DFT results

Tm2Ru2O7 (Fd-3m); PBEsol+U; vibrational frequency with the highest IR intensity: 591 cm⁻¹; band strength A of the most intense IR absorption: 5057 km/mol; total infrared intensity: 11045 km/mol; frequency of the highest polar LO mode: 703 cm⁻¹